Calculated properties

[r2SCAN] MnAlSiO5 [Pnnm]: shear modulus = 75 GPa, Young's modulus = 190 GPa
[r2SCAN+U] Na2MnCr2O6 [#12]: shear modulus = 68 GPa, Young's modulus = 169 GPa
[r2SCAN+rVV10] Rb10O3Br4 [#139]: shear modulus = 9 GPa, Young's modulus = 23 GPa
[r2SCAN] Sc2Ru5AlSi2 [#127]: shear modulus = 94 GPa, Young's modulus = 243 GPa
[PBEsol] HgTi3N2 [#194]: shear modulus = 111 GPa, Young's modulus = 278 GPa
[r2SCAN+rVV10] Y2Ag3Cd3 [#160]: shear modulus = 23 GPa, Young's modulus = 62 GPa
[r2SCAN+rVV10] AgCdGaTe3 [I-42d]: shear modulus = 16 GPa, Young's modulus = 42 GPa
[r2SCAN] Li2Pd5Si [#63]: shear modulus = 33 GPa, Young's modulus = 92 GPa